r2SCAN predicts that the yttrium platinum silicide YPtSi (space group I41md, tetragonal) has a 4d orbital population per Y atom (occupied states) of 1.9, an E_F-referenced center of mass of the occupied Y 4d partial DOS of -2.70 eV, a 5d orbital population per Pt atom (occupied states) of 9.0, an E_F-referenced center of mass of the occupied Pt 5d partial DOS of -4.04 eV, a 3p orbital population per Si atom (occupied states) of 3.1 and an E_F-referenced center of mass of the occupied Si 3p partial DOS of -3.19 eV.
r2SCAN gives the yttrium copper germanide Y3Cu4Ge4 (space group Immm, orthorhombic) a cell volume per atom of 18 A^3/atom.